compound, system, theory, H···O distance from the defect H atom to the nearest acceptor it points toward [Å], length of the defect's N-H bond [Å]
rhombohedral perovskite AlLaO3, "H in an interstitial position adjacent to N at the O position, charge 0, C1 symmetry", PBEsol at r2SCAN's lattice, 1.998, 1.024